Calculated properties

Within RPBE//rev-vdW-DF2, the reaction Ti(CH3CH(CH3)O)4* + H* → Ti(CH3CH(CH3)O)3* + CH3CH(CH3)OH* on Si-terminated C49-TiSi2(021) (axes a < c < b) (remark: this method puts whole depositions too far uphill) is found to have a surface reaction energy ΔE, each adsorbate in its own cell of 0.31 eV.
Within CCSD(T)//ωB97X-D3(BJ), gaseous Zn(iPr)2 (name: diisopropylzinc) (remark: not checked against measurements; the ion is at best metastable) is found to have an EA_ad of -0.36 eV and a vertical detachment energy of the anion of 0.32 eV.
Within one-shot HSE06 on r²SCAN+rVV10 orbitals and geometries, an unsupported 8-cation-layer ZrO₂ (100) slab cleaved from the tetragonal P42/nmc phase (4 adsorbed H₂O per face per 37 Å² surface unit cell, indices based on a 3.6 × 3.6 × 5.2 Å unit cell) (remark: not checked against measurements; some molecules are loosely bound and turn easily; sensitive to the arrangement of H; the k-mesh can miss a band edge) is found to have an ionisation energy I (mean of top and bottom faces) of 8.14 eV, an average electron affinity (EA) of the top and bottom surfaces of 2.21 eV and a calculated energy gap (counting any surface states) of 5.93 eV.
Within r²SCAN+rVV10, the etch step (*O)SiF3 + HCl(g) → *OH + SiClF3(g) (HCl breaking the last Si-O back bond; once the site has reacted with 1 HF) on amorphous SiO₂ with a surface F coverage of 4.1 nm⁻² (Si site with initial Si-F bond lengths of 1.56, 1.57 and 1.57 Å and Si-O of 1.61 Å, cleavage of the 1.61 Å bond, 1.45 nm² surface cell) (remark: one patch of a glass that a learned potential made; one site of one small amorphous model; the surface is metastable, as it has a lower form) is found to have a Si-Cl distance at the transition state (a bond that the reaction forms) of 2.38 Å, a O-H distance at the transition state (a bond that the reaction forms) of 1.13 Å, a chlorine–hydrogen separation in the transition state for the bond that breaks of 1.65 Å, a silicon–oxygen separation in the transition state for the bond that breaks of 1.77 Å and a ν_imag(TS) (lower bound) of 428 cm⁻¹.